First-principles data

* In2NSb (P-4m2): PBEsol calculated density 6.416 g/cm3, ⟨dNN⟩ 2.376 Å, unit cell dimension a 3.887 Å, c-axis lattice parameter 6.258 Å, average Sb-site bond length (4 nearest neighbors) 2.817 Å